With ωB97M-V//PBE0-D3(BJ), we obtain for the gas-phase reaction Hf(OMe)3(OEt) → HfH(OMe)3 + MeCHO (remark: not checked against measurements) an enthalpy change of the reaction at 298 K of 218.9 kJ/mol, a reaction Gibbs free energy at 298 K and 1 bar of 172 kJ/mol, a reaction Gibbs free energy at 500 K and 1 bar of 136 kJ/mol and a reaction Gibbs free energy at 700 K and 1 bar of 100 kJ/mol.
With PBE0-D3(BJ), we obtain for the gas-phase reaction Rh(iPr-amd)(CO)2 + H2 → RhH(CO)2 + HiPr-amd (iPr-amd: N,N'-diisopropylacetamidinato) (remark: not checked against measurements) an enthalpy change of the reaction at 298 K of 129.5 kJ/mol and a reaction entropy at a temperature of 298 K and a pressure of 1 bar of 87 J/(mol K).